Calculated properties

DFT-r2SCAN run on ScTiBe2Si2 [P-3m1] finished: average Sc Bader charge = 1.52 e, average Ti Bader charge = 1.35 e, average Be Bader charge = 1.28 e, average Si Bader charge = -2.71 e
DFT-r2SCAN run on Ti4NbC4 [I4/m] finished: average Ti Bader charge = 1.65 e, average Nb Bader charge = 1.17 e, average C Bader charge = -1.94 e
DFT-r2SCAN run on cubic PdSe2 finished: average Pd Bader charge = 0.22 e, average Se Bader charge = -0.11 e
DFT-r2SCAN run on orthorhombic CuPd5Y6 [Cmmm] finished: average Y Bader charge = 1.63 e, average Pd Bader charge = -1.70 e, average Cu Bader charge = -1.28 e
DFT-r2SCAN run on La2RhZn4Ga3 [P-4m2] finished: average La Bader charge = 1.50 e, average Rh Bader charge = -0.89 e, average Zn Bader charge = -0.19 e, average Ga Bader charge = -0.46 e
DFT-r2SCAN run on tetragonal Ti2Sc2Sb2N [I4/mmm] finished: average Sc Bader charge = 1.50 e, average Ti Bader charge = 1.28 e, average Sb Bader charge = -1.81 e, average N Bader charge = -1.95 e
DFT-r2SCAN run on CsAuGa2 [Cmcm] finished: average Cs Bader charge = 0.69 e, average Au Bader charge = -1.04 e, average Ga Bader charge = 0.17 e
r2SCAN+rVV10 run on tetragonal Bi2Tl6Cs [P4/mmm] finished: average Cs Bader charge = 0.70 e, average Tl Bader charge = 0.02 e, average Bi Bader charge = -0.42 e
DFT-r2SCAN run on Tl2BaTa2O7 [I4/mmm] finished: average Tl Bader charge = 0.77 e, average Ba Bader charge = 1.58 e, average Ta Bader charge = 2.98 e, average O Bader charge = -1.30 e
DFT-r2SCAN run on Nb5MnRu6 [Immm] finished: average Nb Bader charge = 1.17 e, average Mn Bader charge = 0.65 e, average Ru Bader charge = -1.08 e
r2SCAN+rVV10 run on NaPa2Cl11 [Ibam] finished: average Na Bader charge = 0.91 e, average Pa Bader charge = 2.66 e, average Cl Bader charge = -0.57 e
DFT-r2SCAN run on Sr2RhCu3Sn4 [P-4m2] finished: average Sr Bader charge = 1.40 e, average Rh Bader charge = -0.89 e, average Cu Bader charge = -0.40 e, average Sn Bader charge = -0.18 e
r2SCAN+rVV10 run on tetragonal SnBa2CsS4Cl [I4/mcm] finished: average Cs Bader charge = 0.82 e, average Ba Bader charge = 1.52 e, average Sn Bader charge = 1.60 e, average S Bader charge = -1.16 e, average Cl Bader charge = -0.83 e
DFT-r2SCAN run on monoclinic Ru2Y3Si4 [C2/m] finished: average Y Bader charge = 1.66 e, average Ru Bader charge = -1.33 e, average Si Bader charge = -0.58 e
DFT-r2SCAN run on cubic Fe6MnV [Pm-3] finished: average V Bader charge = 0.77 e, average Mn Bader charge = 0.16 e, average Fe Bader charge = -0.15 e
DFT-r2SCAN run on Mg2PtZn [I-4m2] finished: average Mg Bader charge = 1.56 e, average Pt Bader charge = -2.56 e, average Zn Bader charge = -0.56 e